Computed values

one Se atom on free-standing graphene with a six-atom hole (one ring) whose 6 rim atoms each carry one H, in its as-landed position by r²SCAN+rVV10 => highest harmonic vibrational frequency of the guest (sheet fixed) 225 cm-1, harmonic wavenumber ν̃ of the 2nd highest guest mode (rigid membrane) 110 cm-1